[hybrid DFT (HSE06)] Zn2TiON2 [Cmc21]: calculated least direct gap = 3.37 eV
[linear response in PBEsol] LaIr2B2C [I4/mmm]: electron-phonon coupling λ = 0.33
[hybrid DFT (HSE06)] RhSbAs [P21/c]: calculated least direct gap = 0.74 eV [lab value: band gap 0.4 eV (ceramic, 300 to 500 K, thermal gap, approximate, resistivity vs temperature)]
[DFT (r2SCAN)] TaReP2 [P-6m2]: density = 12.04 g/cm³, cohesive energy = 6.12 eV/atom, states at Fermi level = 0.491 per eV per atom
[DFT (r2SCAN)] La2SiI [P63/mmc]: net moment = 0.00 μB per atom
[DFT (r2SCAN)] Sb3O3(BO3) [P63/m]: static permittivity = 10.8
[r2SCAN+rVV10] Sn6TaOF15 [Cc]: density = 5.26 g/cm³, energy above competing phases = 5 meV/atom, cohesive energy = 4.62 eV/atom
[r2SCAN+rVV10, for one domain at 0 K] Er3CuSiS7 [P63]: size of the longitudinal piezoelectric coefficient d along c = 31.7 pC/N
[DFT (r2SCAN)] Au2S [Pbcm], temperature: 300, carriers: holes, doping: 19: rate at which polar phonons scatter holes in the pure crystal at 300 K = 3.6 per ps, electronic permittivity, as AMSET was given it = 7.9
[hybrid DFT (HSE06)] InAlTeO6 [P312]: calculated least direct gap = 2.83 eV, density = 6.44 g/cm³, energy above competing phases = 202 meV/atom
[phonons alone in r2SCAN, at 300 K] C15 LaRh2 [Fd-3m]: mean free path of electrons at 300 K in r2SCAN = 6.8 nm
[G0W0 from r2SCAN] Li2Tl2SiO4 [C2], gap: G0W0, wavelength: 589, thickness: 500: calculated band gap by G0W0 to which the spectrum is moved = 4.55 eV